Calculated properties

hybrid DFT (HSE06) gives Au on La's site in hexagonal La2O3 (P-3m1) (remark: the carriers may be the host's own; a charge may not be stable) a full width at half maximum of the emission band at 300 K for electron capture at charge +3 of 0.84 eV.
hybrid DFT (HSE06) gives a Ga_C center in Si2CN4 (silicon carbodiimide nitride) (Aea2, orthorhombic) (remark: not checked against measurements) a full width at half maximum of the emission band at 300 K for electron capture at charge 0 of 0.65 eV.
DD-RSH-CAM predicts that a Mn_i center in HfO2 (hafnia) (Pca21, orthorhombic) (remark: a lower state may be missing; this method missed its lab check on levels) has a full width at half maximum of the emission band at 300 K for electron capture at charge +3 of 0.90 eV.
DD-RSH-CAM predicts that a Ti_Zn center in ordered Mg0.125Zn0.875Se (F-43m, cubic) (ordered alloy, Wyckoff position 4b, coordinated by 4 Se at an average distance of 2.47 Å) (remark: this method missed its lab check on levels) has an emission linewidth at 300 K for hole capture by the 0 charge state of 0.33 eV.
hybrid DFT (HSE06) predicts that a Nb_Al center in yttrium aluminum garnet (YAG) (Wyckoff 16a site, 6-fold coordinated by O, mean neighbour distance 1.92 Å) has an emission linewidth at 300 K for hole capture by the +1 charge state of 0.77 eV.
DD-RSH-CAM gives P on S's site in Zn4SeS3 (P-43m) (an ordered alloy) (remark: this method missed its lab check on levels) a full width at half maximum of the emission band at 300 K for electron capture at charge 0 of 0.41 eV.